1. Ti2NbMo3 [R-3m]: HSE06 mean density of states in a window of roughly ±0.2 eV centred on EF 0.460 states/eV per atom, Hill-averaged shear modulus GH 70.44 GPa, Young's modulus (Voigt–Reuss–Hill average) 189.2 GPa, C11 310.2 GPa, C12 165.3 GPa, C13 136.6 GPa